{"compound": "PbS2", "space_group": "P21/c", "method": "r2SCAN+rVV10", "mass density [g/cm3]": 5.873, "average nearest-neighbor distance ⟨dNN⟩ [angstrom]": 2.394, "cell length a [angstrom]": 7.263, "b-axis lattice constant [angstrom]": 19.45, "c lattice constant [angstrom]": 9.010, "conventional-cell β [deg]": 105.4}
{"compound": "GaBr2", "space_group": "#8", "measured": "GaBr2 (phase not stated): density = 3.471 g/cm³", "method": "r2SCAN+rVV10", "mass density [g/cm3]": 3.925, "average nearest-neighbor distance ⟨dNN⟩ [angstrom]": 2.460, "c lattice constant [angstrom]": 6.305, "conventional-cell β [deg]": 126.3, "average distance from the Br site to its first coordination shell [angstrom]": 2.341}
{"compound": "InGa2Te4", "space_group": "#6", "method": "r2SCAN+D3(BJ)", "mass density [g/cm3]": 6.088, "average nearest-neighbor distance ⟨dNN⟩ [angstrom]": 2.726, "cell length a [angstrom]": 7.441, "b-axis lattice constant [angstrom]": 4.077, "c lattice constant [angstrom]": 13.79, "conventional-cell β [deg]": 94.61}
{"compound": "WVSTe3", "space_group": "#156", "method": "r2SCAN+rVV10", "mass density [g/cm3]": 7.564, "average nearest-neighbor distance ⟨dNN⟩ [angstrom]": 2.610, "cell length a [angstrom]": 3.471, "c lattice constant [angstrom]": 27.33, "average of the 6 shortest interatomic distances from the V site [angstrom]": 2.616}